DFT results

SrCaPd5Ge2 [P4/mmm] by r2SCAN -> average Sr Bader charge 1.30 e, average Ca Bader charge 1.47 e, average Pd Bader charge -0.56 e, average Ge Bader charge 0.02 e
AlV2O4 [I41/amd] by r2SCAN+U -> average Al Bader charge 2.56 e, average V Bader charge 1.74 e, average O Bader charge -1.51 e
Ca₂Sc₄As₃O₂ [I4/mmm] by r2SCAN -> average Ca Bader charge 1.43 e, average Sc Bader charge 1.56 e, average As Bader charge -2.04 e, average O Bader charge -1.50 e
CaAu₂Ga [Pnma] by r2SCAN -> average Ca Bader charge 1.44 e, average Au Bader charge -0.91 e, average Ga Bader charge 0.37 e
Ir₂CrAl [P4/mmm] by r2SCAN -> average Ir Bader charge -1.66 e, average Cr Bader charge 1.06 e, average Al Bader charge 2.25 e
Li5Au5Ge2 [R-3m] by r2SCAN -> average Li Bader charge 0.88 e, average Au Bader charge -0.91 e, average Ge Bader charge 0.08 e
Zr₈Co₂Pt [C2/m] by r2SCAN -> average Zr Bader charge 0.88 e, average Co Bader charge -2.20 e, average Pt Bader charge -2.64 e
BaCdOTe [P6₃mc] by r2SCAN+rVV10 -> average Ba Bader charge 1.51 e, average Cd Bader charge 0.71 e, average O Bader charge -1.35 e, average Te Bader charge -0.86 e
Ba₆PdS₅ [C2/m] by r2SCAN+rVV10 -> average Ba Bader charge 1.43 e, average Pd Bader charge -1.27 e, average S Bader charge -1.46 e
Sr2Ag6P5 [I4/mmm] by r2SCAN -> average Sr Bader charge 1.45 e, average Ag Bader charge 0.11 e, average P Bader charge -0.71 e
Ba2Pd3GaSn4 [P-4m2] by r2SCAN -> average Ba Bader charge 1.27 e, average Pd Bader charge -0.85 e, average Ga Bader charge -0.15 e, average Sn Bader charge 0.04 e
BaRu₂Ga₃ [Cmcm] by r2SCAN -> average Ba Bader charge 1.18 e, average Ru Bader charge -0.69 e, average Ga Bader charge 0.06 e